Computed values

Formula & Space group & Theory & Result \\
\hline
Mg₂MnN₂ & C2/m & r2SCAN & average net Bader charge per Mg atom 1.69 e; average net Bader charge per Mn atom 0.76 e; average net Bader charge per N atom -2.07 e \\
Ba₅CmO₆ & C2/m & r2SCAN & average net Bader charge per Ba atom 1.36 e; average Bader charge of Cm 1.97 e; average net Bader charge per O atom -1.47 e \\
Cu₉In₂Mg & R3̄m & r2SCAN & average net Bader charge per Mg atom 1.61 e; average net Bader charge per Cu atom -0.26 e; average net Bader charge per In atom 0.37 e \\
D022 Al₃Ta & - & r2SCAN & average net Bader charge per Ta atom -1.25 e; average net Bader charge per Al atom 0.42 e \\
AsCa₅Si₂ & I4/mcm & r2SCAN & average net Bader charge per Ca atom 1.31 e; average net Bader charge per Si atom -1.97 e; average net Bader charge per As atom -2.23 e \\
antiperovskite CSm₃Tl & - & r2SCAN & average net Bader charge per Sm atom 1.42 e; average net Bader charge per Tl atom -2.15 e; average net Bader charge per C atom -2.12 e \\
LaMg₃P₃ & P6₃/mmc & r2SCAN & average net Bader charge per La atom 1.72 e; average net Bader charge per Mg atom 1.62 e; average net Bader charge per P atom -2.19 e \\
Ag₃F₇Ni & C2/m & r2SCAN+U & average net Bader charge per Ag atom 1.10 e; average net Bader charge per Ni atom 1.53 e; average net Bader charge per F atom -0.69 e \\
Zr5Al3 & I4/mcm & r2SCAN & average net Bader charge per Zr atom 0.83 e; average net Bader charge per Al atom -1.39 e \\
Ca₂MgPt₃ & R3̄m & r2SCAN & average net Bader charge per Ca atom 1.36 e; average net Bader charge per Mg atom 1.54 e; average net Bader charge per Pt atom -1.42 e \\
B₂Co₂Y & P1̄ & r2SCAN & average net Bader charge per Y atom 1.76 e; average net Bader charge per Co atom -0.31 e; average net Bader charge per B atom -0.57 e \\
BiK₃Sc₂Se₆ & C2/m & r2SCAN+rVV10 & average net Bader charge per K atom 0.79 e; average net Bader charge per Bi atom 1.20 e; average net Bader charge per Sc atom 1.83 e; average net Bader charge per Se atom -1.21 e \\
AgBa₂F₁₂Ni₃ & C2/m & r2SCAN+U & average net Bader charge per Ag atom 1.23 e; average net Bader charge per Ba atom 1.75 e; average net Bader charge per Ni atom 1.49 e; average net Bader charge per F atom -0.77 e \\
SnCl₄·2H₂O & Pbcn & r2SCAN+rVV10 & average net Bader charge per Sn atom 2.30 e; average net Bader charge per O atom -1.24 e; average net Bader charge per H atom 0.64 e; average net Bader charge per Cl atom -0.59 e \\
Fe₃Ga₄Zr₂ & Fmmm & r2SCAN & average net Bader charge per Zr atom 1.40 e; average net Bader charge per Fe atom -0.38 e; average net Bader charge per Ga atom -0.42 e \\
Fe₃H₂₂Mg₄Yb₄ & P4̄3m & r2SCAN & average net Bader charge per Yb atom 1.53 e; average net Bader charge per Mg atom 1.68 e; average net Bader charge per Fe atom 0.20 e; average net Bader charge per H atom -0.61 e \\
PdSnTe₄ & P2/m & r2SCAN+rVV10 & average net Bader charge per Pd atom -0.13 e; average net Bader charge per Sn atom 0.73 e; average net Bader charge per Te atom -0.15 e \\
CoIr₂Ti₃ & Cmmm & r2SCAN & average net Bader charge per Ti atom 1.47 e; average net Bader charge per Co atom -0.87 e; average net Bader charge per Ir atom -1.77 e \\
ordered Hg₀.₅Cd₀.₅Te₀.₅Se₀.₅ & R3m & r2SCAN+rVV10 & average net Bader charge per Hg atom 0.22 e; average net Bader charge per Cd atom 0.77 e; average net Bader charge per Te atom -0.27 e; average net Bader charge per Se atom -0.72 e \\
C11H20N2O3 & P1 & r2SCAN+rVV10 & average net Bader charge per C atom 0.42 e; average net Bader charge per H atom 0.08 e; average net Bader charge per O atom -1.27 e; average net Bader charge per N atom -1.21 e \\
PS & P2₁/c & r2SCAN+rVV10 & average net Bader charge per P atom 0.61 e; average net Bader charge per S atom -0.61 e \\
Mn₂NZn & Cmcm & r2SCAN & average net Bader charge per Mn atom 0.91 e; average net Bader charge per Zn atom -0.26 e; average net Bader charge per N atom -1.56 e \\
AgBiIn & F4̄3m & r2SCAN+rVV10 & average net Bader charge per Ag atom -0.33 e; average net Bader charge per In atom 0.35 e; average net Bader charge per Bi atom -0.02 e \\
CaFe₄O₆ & Cmcm & r2SCAN+U & average net Bader charge per Ca atom 1.58 e; average net Bader charge per Fe atom 1.65 e; average net Bader charge per O atom -1.36 e \\
GeLi₂Se₄U & P2/m & r2SCAN & average net Bader charge per Li atom 0.91 e; average net Bader charge per U atom 1.95 e; average net Bader charge per Ge atom 0.78 e; average net Bader charge per Se atom -1.14 e \\
TaW2 & I4/mmm & r2SCAN & average net Bader charge per Ta atom 0.73 e; average net Bader charge per W atom -0.37 e \\
Ca₄Sn₄Sr₃ & Immm & r2SCAN & average net Bader charge per Sr atom 1.34 e; average net Bader charge per Ca atom 1.30 e; average net Bader charge per Sn atom -2.30 e \\
Mg54Ag17 & Immm & r2SCAN & average net Bader charge per Mg atom 1.24 e; average net Bader charge per Ag atom -3.94 e \\
SbTe₄V & C2/m & r2SCAN+rVV10 & average net Bader charge per V atom 1.16 e; average net Bader charge per Sb atom 0.59 e; average net Bader charge per Te atom -0.44 e \\
Au₈Ba₃Zn₃ & C2/m & r2SCAN & average net Bader charge per Ba atom 1.35 e; average net Bader charge per Au atom -0.67 e; average net Bader charge per Zn atom 0.42 e \\
CuNbSi & P4/nmm & r2SCAN & average net Bader charge per Nb atom 0.95 e; average net Bader charge per Cu atom -0.24 e; average net Bader charge per Si atom -0.70 e \\
Be₈Mo₃Os & P3m1 & r2SCAN & average net Bader charge per Mo atom -0.42 e; average net Bader charge per Os atom -3.44 e \\